First-principles data

MnFe4SiB2 [I4/mcm]
functional: r²SCAN
formation energy: -0.28 eV/atom

Li6VCl8 [Fm-3m]
functional: r2SCAN+U
formation energy: -1.97 eV/atom

BaSbO(BO3) [Pnma]
functional: r²SCAN
formation energy: -2.46 eV/atom

CrP3O9 [Cc]
functional: r2SCAN+U
formation energy: -2.42 eV/atom

rodolicoite (FePO4)
functional: r2SCAN+U
formation energy: -2.18 eV/atom
experimental value: formation enthalpy = -1267 kJ/mol (α, 298 K)

BaTiOF4 [Pbcm]
functional: r²SCAN
formation energy: -3.91 eV/atom

YbGa [Pm-3m]
functional: r²SCAN
formation energy: -0.61 eV/atom

BaGa2H2 [P-3m1]
functional: r²SCAN
formation energy: -0.56 eV/atom

Ba2MnSi2O7 [P-421m]
functional: r2SCAN+U
formation energy: -3.13 eV/atom

K2NiF4-type Ca2SiO4
functional: r²SCAN
formation energy: -3.17 eV/atom
experimental value: Ca2SiO4 (β, P21/c): formation enthalpy = -538 kcal/mol (single crystal, 298 K)

SiO2 [I-42d]
functional: r²SCAN
formation energy: -3.02 eV/atom
experimental value: SiO2 (α-quartz, P3221): formation enthalpy = -910.7 kJ/mol, or -3.1463 eV/atom (298 K)

Sm2Mo2O7 [I41/a]
functional: r2SCAN+U
formation energy: -2.93 eV/atom

Er2Mo2C3 [C2/m]
functional: r²SCAN
formation energy: -0.50 eV/atom

CsMnF4 [P4/n]
functional: r2SCAN+U
formation energy: -2.98 eV/atom

WTe2 [P-6m2]
functional: r2SCAN+rVV10
formation energy: -0.07 eV/atom
experimental value: WTe2 (Pmn21): formation enthalpy = -38 kJ/mol (single crystal, 298.15 K, fluorine combustion calorimetry)

Zn2TeSe [R3m]
functional: r2SCAN+rVV10
formation energy: -0.65 eV/atom

MgHfO3 [R3c]
functional: r²SCAN
formation energy: -3.44 eV/atom

SrBiSbO6 [P-31c]
functional: r²SCAN
formation energy: -1.78 eV/atom

Cu2NiO4 [C2/c]
functional: r2SCAN+U
formation energy: -0.78 eV/atom

B3AsO6 [C2]
functional: r²SCAN
formation energy: -2.22 eV/atom

YAlTe3 [Ama2]
functional: r2SCAN+rVV10
formation energy: -1.07 eV/atom

Ag3SbF12 [P-1]
functional: r²SCAN
formation energy: -1.73 eV/atom

Mg2MnF6 [P-31m]
functional: r2SCAN+U
formation energy: -3.53 eV/atom

YScS3 [Pnma]
functional: r²SCAN
formation energy: -2.30 eV/atom

CuAu-I ordered InGaAs2
functional: r2SCAN+rVV10
formation energy: -0.38 eV/atom

VP2 [C2/m]
functional: r²SCAN
formation energy: -0.66 eV/atom

La2AlN3 [C2/c]
functional: r²SCAN
formation energy: -1.58 eV/atom

HIO3 [P212121]
functional: r2SCAN+rVV10
formation energy: -0.53 eV/atom
experimental value: formation enthalpy = -230.1 kJ/mol (single crystal, 298 K)

Cs2NaInF6 [Fm-3m]
functional: r²SCAN
formation energy: -3.02 eV/atom

CIPS (CuInP2S6) [Cc]
functional: r2SCAN+rVV10
formation energy: -0.45 eV/atom

TaNiAs [Pnma]
functional: r²SCAN
formation energy: -0.45 eV/atom

V3CP [Cmcm]
functional: r²SCAN
formation energy: -0.79 eV/atom